DFT results

rock-salt zirconium nitride in Fm-3m, #225, (110)-oriented surface, 4.8 Å thin film; DFT-PBE; density of states within about 0.2 eV of the Fermi level 0.588 states/eV per atom
Ge<sub>3</sub>PbSi<sub>2</sub> in Imm2, #44, (010)-oriented surface, 12.2 Å thin film; DFT-PBE (remark: doubtful: it includes the strain energy of another functional's geometry); surface energy 0.91 J/m²
AlInSTe<sub>2</sub>, substitutional I on the Te site (ITe) (6-fold site) in a sheet, I doping level: 12.5%; DFT-PBE (remark: doubtful); work function 5.24 eV
WMo2S6 in Cm, sheet, 1 layer; DFT-HSE06; computed smallest direct gap 2.212 eV
CN<sub>7</sub>Nb<sub>8</sub> in P-3m1, #164, neutral B at an interstitial site (B<sub>i</sub>), supercell of 32 atoms; PW91; density of states within about 0.4 eV of the Fermi level 0.269 states/eV per atom
ordered AlSe<sub>0.5</sub>S<sub>0.5</sub> in P-6m2, #187, neutral S-site vacancy (VS), 32-atom cell, μ<sub>i</sub> = μ<sub>i</sub>(pure element); DFT (LDA) (remark: doubtful: it includes the strain energy of another functional's geometry); formation energy 3.88 eV
Hf<sub>2</sub>S<sub>2</sub>Se<sub>4</sub>Zr in Cm, #8; DFT-HSE06; computed band gap 1.32 eV
Al<sub>5</sub>BaO<sub>9</sub> in P6<sub>3</sub>/mmc, #194, substitutional C on the O site (CO) (site 1 of 3), on 1 of 18 sublattice sites; DFT-PBEsol; density of states within about 0.4 eV of the Fermi level 0.312 states/eV per atom
ordered In<sub>0.5</sub>Al<sub>0.5</sub>N in R3m, #160, substitutional Sn on the In site (SnIn), on 1 of 7 sublattice sites; DFT-r2SCAN; substitution energy 1.13 eV
low quartz (silica), (0001)-oriented surface, 9.1 Å thin film; r²SCAN+D3(BJ) (remark: doubtful: it includes the strain energy of another functional's geometry); surface energy 2.68 J/m²; vs measured: SiO2 (quartz, P3121): mean surface energy 0.78 J/m² (powder)
GaIn<sub>2</sub>Sb<sub>3</sub> in Imm2, #44, (100)-oriented surface, 4.5 Å thin film; AM05; ionization energy 4.68 eV
CNbTa in P3m1, #156, neutral Ta self-interstitial (Ta<sub>i</sub>), supercell of 27 atoms; DFT (LDA); density of states within about 0.4 eV of the Fermi level 0.411 states/eV per atom
Co<sub>4</sub>Pd<sub>3</sub> in C2/m, #12, (100)-oriented surface, 15.6 Å thin film; DFT-r2SCAN (remark: doubtful: it includes the strain energy of another functional's geometry); surface energy 2.02 J/m²
α′-CoFe, (110)-oriented surface, 10.0 Å thin film; revPBE; computed band gap 0.00 eV; vs measured: bulk CoFe (phase not stated): band gap 0 eV (metallic, no gap)
PtSSe<sub>3</sub>Sn in Pm, #6, 2D sheet, 1-layer-thick film; DFT-HSE06 (remark: doubtful); electron affinity 4.40 eV
K2Pb2PSb in P3m1, (11-20) surface, 8.9 Å film; HSE06@PBE; ionization energy 3.83 eV